DFT results

gaseous InMe2(OAc), name: (acetato)dimethylindium | ωB97M-V//ωB97X-D3(BJ) | In 5p share of the extra electron's orbital in the rearranged anion 42 % | In 5s share of the extra electron's orbital in the rearranged anion 25 % | C 2p share of the extra electron's orbital in the rearranged anion 14 % | H 1s share of the extra electron's orbital in the rearranged anion 4 % | share of the extra electron's orbital in the rearranged anion that lies outside the free atoms' occupied shells 8 % | root-mean-square radius of the extra electron's orbital in the rearranged anion 2.2 Å